Calculated properties

formula & symmetry & case & theory & remark & mean electron mass [m_e] \\
\hline
magnesium cadmium hafnium oxide Mg3Cd3HfO8 & C2/m, #12 & - & AM05 & - & 0.24 \\
lithium strontium phosphide LiSrP & R-3m, #166 & - & GGA-PBEsol & - & 0.24 \\
potassium lithium zinc telluride KLiZnTe2 & I-4m2, #119 & - & N12-SX & - & 0.19 \\
ordered Cd0.25Hg0.5Zn0.25S & Amm2, #38 & - & r²SCAN & - & 0.09 \\
barium lanthanum oxide Ba3La4O9 & R32, #155 & - & r²SCAN & - & 0.64 \\
Mg3SSeTe & Cm & - & r²SCAN & - & 0.23 \\
Na2HfSeO6 & R-3, #148 & - & HISS+SOC & - & 0.48 \\
RbIn2ClBr2 & I4/mmm, #139 & - & HSE & - & 0.40 \\
KNO3 & R3m & +1% biaxial strain in the (10-10) plane & r²SCAN & - & 2.73 \\
sodium lithium zinc selenide NaLiZnSe2 & P3m1, #156 & - & GGA-PBEsol & - & 0.13 \\
yttrium copper sulfide Y3CuS6 & P-1, #2 & - & r2SCAN+D3(BJ)-ATM & doubtful: the gap is so narrow that the bands may be inverted & 1.07 \\
CsRbNaIrCl6 & F-43m, #216 & - & GGA-PBEsol & - & 0.63 \\
lithium lutetium carbide LiLuC & F-43m, #216 & - & GGA-PBEsol & - & 0.76 \\
calcium sulfide CaS3 & Aea2, #41 & - & r²SCAN & - & 0.75 \\
CuCd2As2O8 & P-1, #2 & - & GGA-PBEsol & doubtful & 3.36 \\
AgZnInSeS2 & P1 & - & GGA-PBEsol & doubtful: the gap is so narrow that the bands may be inverted & 0.09 \\
silver copper gallium oxide AgCuGa2O4 & P-6m2, #187 & - & GGA-PBEsol & - & 0.42 \\
NaB2NbO6 & R-3, #148 & - & r2SCAN+D3(BJ)-ATM & doubtful & 1.45 \\
Na3IF2 & P-3m1, #164 & - & LDA & - & 0.42 \\
K2PtTe2 & Cmc21 & - & r2SCAN+D3(BJ)-ATM & - & 0.53 \\
K4SeSO6 & P3m1, #156 & - & LDA & - & 1.91 \\
NaHSe & P21/m & - & r²SCAN & - & 0.30 \\
ordered Mg0.5Cd0.25Zn0.25O & Pmmm, #47 & - & optB88-vdW & - & 0.21 \\
K2H2Te & C2/c, #15 & - & r2SCAN+SOC & doubtful & 0.50 \\